Calculated properties

H_i⁺ bound to O at the 180° DW on (110) in t-PbTiO3, coherently strained on SrTiO3, defect in the +1 charge state at (0.5, 0.5, 0) of the non-polar reference cell, areal defect density on the wall 1/91 Å⁻² | r2SCAN+rVV10 (remark: not checked against measurements; uncorrected for its images' field, which can attract the wall) | domain-wall binding energy of the defect (positive = bound): 0.176 eV | absolute energy difference between the two domains: 0.001 eV
Be-doped GaP (F-43m, 6.25% of Ga sites substituted, 1.5×10²¹ cm⁻³), periodic charge-neutral doping, pristine r2SCAN lattice constants, SOC not included | LAK on r2SCAN geometries (remark: the same calculation in HSE06 missed its lab check) | hole Drude effective mass: 0.519 m₀ | ħω_p: 2.02 eV
hexagonal VSi2 (P6222), interstitial nitrogen atom (N_i), most stable position, N coordination: 2 Si + 3 V, N precursor: NH3, by-product: H2 | PBEsol on rescaled r2SCAN geometries (remark: not checked against measurements) | solution energy without ZPE correction: 2.83 eV | heat of solution with the ZPE correction calculated in r2SCAN: 2.44 eV
Hf(NMe2)4 adsorbed on AlN(0001), with OH on three in four of the top Al atoms and H2O on the rest, associative (non-dissociative) adsorption at 1.00 nm⁻² | r2SCAN+rVV10 (remark: not checked against measurements; the slab has an unscreened polarization field; the surface is metastable, as it has a lower form; at best metastable, as a reacted form is lower in r2SCAN+rVV10) | adsorption energy, negative when adsorption is favourable: -1.24 eV
amorphous In-Ga-Zn oxide (In:Ga:Zn = 1:3:2), Zn atom (bonded to 4 O; 2.43 Å from the defect) at interstitial H (charge -1; as a hydroxyl; nearest metals Zn at 2.4 Å, Ga at 2.4 Å, In at 2.7 Å, Zn at 2.8 Å and Zn at 2.8 Å) | LAK on r2SCAN geometries (remark: such values missed their lab check; a learned potential made the glass; metals trap two of the electrons, and in HSE06 such forms are almost never as stable as charge +1) | ⁶⁷Zn quadrupolar coupling constant C_Q: -29.1 MHz
amorphous indium gallium zinc oxide with an atomic ratio of In:Ga:Zn = 1:1:2, O atom (bonded to 1 In and 2 Zn; 2.97 Å from the defect) at an O vacancy with one H 2.2 Å away (charge -1; as H on metal; the missing O was bonded to 2 Ga and 1 Zn; the metals nearest to the vacant site are Ga at 1.6 Å, Zn at 1.7 Å, Ga at 2.7 Å, Zn at 3.1 Å and Zn at 3.2 Å) | LAK on r2SCAN geometries (remark: such values missed their lab check; a learned potential made the glass; metals trap two of the electrons, and in HSE06 such forms are almost never as stable as charge +1; includes a lasting rearrangement of the glass) | NQCC C_Q for ¹⁷O: 4.36 MHz
1.56 at.% Be-substituted Si (Fd-3m, impurity density 7.7×10²⁰ cm⁻³), periodic charge-neutral doping, pristine r2SCAN lattice constants, SOC not included | DFT-r2SCAN (remark: not checked against measurements) | E_V − E_F: 0.350 eV | depth of E_F below the CB edge: 1.018 eV
adsorbate-free Rh(111), band of the bend of CH bonded to two C and Rh (the 2nd highest in wavenumber of 6 such; one mode per cell) at the reacting site before the step C5H5* + H* → CpH (earlier: CpH dissociates at a bond to H), slab model with a cell area of 1.0 nm² | rev-vdW-DF2 (remark: such values missed their lab check in r2SCAN+rVV10) | harmonic vibrational wavenumber ν̃: 1216 cm⁻¹
amorphous indium gallium zinc oxide with an atomic ratio of In:Ga:Zn = 4:1:1, O atom (bonded to 3 In and 1 Zn at 2.04 to 2.27 Å), quenched sample no. 7, free of defects | LAK on r2SCAN geometries (remark: such values missed their lab check; a learned potential made the glass) | NQCC C_Q for ¹⁷O: 1.83 MHz
monoclinic HfO2, tantalum–calcium defect pair (Ta_Hf–Ca_Hf), charge -1, atom: Ca with 7 O at 2.20 to 2.40 Å, part of the defect | PBEsol ΔSCF on r2SCAN geometries (remark: such values missed their lab check, which had only other elements) | Ca 2p binding energy minus that of calcium substituting for hafnium in charge state -2: 0.32 eV
planar-constrained hexagonal h-AlN with 16.7% of the cations replaced by Mg and 16.7% by Hf, film constrained in plane to the (0001) net of the wurtzite phase, equibiaxial strain -2%, alloy modeled by one Al32Mg8Hf8N48 SQS | DFT-PBEsol (remark: not checked against measurements) | energy referenced to the wurtzite film: 365.9 meV per formula unit
an O vacancy in amorphous In-La oxide (In:La = 5:1), mean over sites | DD-PBE0 (remark: a learned potential made the glass; not checked against measurements) | smallest single-jump barrier for the vacancy to move, charge +2: 0.36 eV